Calculated properties

LDA run on rhombohedral Al2 Lu1 O6 Y1 (space group R-3, No. 148) finished: reciprocal of the direction-averaged inverse hole effective mass = 1.217 m_e
r²SCAN-L run on cubic Ba2 Fe1 O6 Sb1 (space group Fm-3m, No. 225) (remark: not the ground state; doubtful) finished: reciprocal of the direction-averaged inverse hole effective mass = 0.716 m_e
HLE17 run on monoclinic Cs2 Sb1 Te4 Y1 (space group P2/m, No. 10) finished: reciprocal of the direction-averaged inverse hole effective mass = 0.476 m_e
MVS run on Mg3Cd2HgSe6 (space group P3m1) finished: reciprocal of the direction-averaged inverse hole effective mass = 0.511 m_e
PBEsol run on orthorhombic Cs1 Rb1 Se2 (space group Pmc2_1, No. 26) finished: reciprocal of the direction-averaged inverse hole effective mass = 0.763 m_e, Hill shear modulus = 8.19 GPa, VRH-averaged elastic modulus E = 20.69 GPa, Poisson's ratio (Hill) = 0.262, polycrystalline longitudinal elastic wave velocity vl = 2.370 km s⁻¹
PBEsol run on monoclinic O2 S1 Sb2 (space group C2/c, No. 15) finished: reciprocal of the direction-averaged inverse hole effective mass = 1.068 m_e
PBEsol run on LiHfNO (space group P-6m2) finished: reciprocal of the direction-averaged inverse hole effective mass = 1.222 m_e, Hill shear modulus = 69.35 GPa, VRH-averaged elastic modulus E = 183.9 GPa, stiffness matrix element C11 = 236.3 GPa, stiffness matrix element C12 = 185.3 GPa
MS1 run on Zn2Ge2P3Sb (space group C2) finished: reciprocal of the direction-averaged inverse hole effective mass = 0.189 m_e